DFT results

Q: What does DFT-r2SCAN give for Zr4CNS2 (P-3m1) (remark: metallic, and in good metals electrons carry most of the heat)?
A: The K/μ is 1.63, the longitudinal speed of sound is 7.15 km s⁻¹, the vt is 4.16 km s⁻¹, the average acoustic velocity is 4.61 km s⁻¹, the TD is 554 K and the κL,min is 1.4 W m⁻¹ K⁻¹.

Q: What does DFT-r2SCAN give for Sr3MgIn3 (C2/m) (remark: metallic, and in good metals electrons carry most of the heat)?
A: The K/μ is 2.10, the longitudinal speed of sound is 3.38 km s⁻¹, the vt is 1.83 km s⁻¹, the average acoustic velocity is 2.04 km s⁻¹, the TD is 187 K and the κL,min is 0.37 W m⁻¹ K⁻¹.

Task: estimate the DFT-r2SCAN result for the strontium lanthanum copper oxide Sr3LaCu2O8 (Amm2) (remark: metallic, and in good metals electrons carry most of the heat).
Answer: K/μ 1.90, longitudinal speed of sound 6.18 km s⁻¹, vt 3.44 km s⁻¹, average acoustic velocity 3.83 km s⁻¹, TD 485 K and κL,min 1.3 W m⁻¹ K⁻¹

Task: estimate the DFT-r2SCAN result for Mg4Rh2GaAl (P-6m2) (remark: metallic, and in good metals electrons carry most of the heat).
Answer: K/μ 2.40, longitudinal speed of sound 5.39 km s⁻¹, vt 2.79 km s⁻¹, average acoustic velocity 3.12 km s⁻¹, TD 358 K and κL,min 0.91 W m⁻¹ K⁻¹

Task: estimate the DFT-r2SCAN result for AgIn4Sn4 intermetallic (I-42m) (remark: metallic, and in good metals electrons carry most of the heat).
Answer: K/μ 5.79, longitudinal speed of sound 2.97 km s⁻¹, vt 1.11 km s⁻¹, average acoustic velocity 1.26 km s⁻¹, TD 125 K and κL,min 0.32 W m⁻¹ K⁻¹

Task: estimate the r²SCAN+rVV10 result for Ca5Sb3F (I4/mcm).
Answer: K/μ 1.48, longitudinal speed of sound 4.61 km s⁻¹, vt 2.74 km s⁻¹, average acoustic velocity 3.04 km s⁻¹, TD 300 K and κL,min 0.62 W m⁻¹ K⁻¹

Task: estimate the r²SCAN+rVV10 result for Y4Sb2AsTe (P2/m) (remark: metallic, and in good metals electrons carry most of the heat).
Answer: K/μ 1.56, longitudinal speed of sound 4.70 km s⁻¹, vt 2.76 km s⁻¹, average acoustic velocity 3.06 km s⁻¹, TD 300 K and κL,min 0.62 W m⁻¹ K⁻¹

Task: estimate the DFT-r2SCAN result for CaSc4Pt5 (P4/mmm) (remark: metallic, and in good metals electrons carry most of the heat).
Answer: K/μ 2.76, longitudinal speed of sound 4.13 km s⁻¹, vt 2.04 km s⁻¹, average acoustic velocity 2.29 km s⁻¹, TD 258 K and κL,min 0.66 W m⁻¹ K⁻¹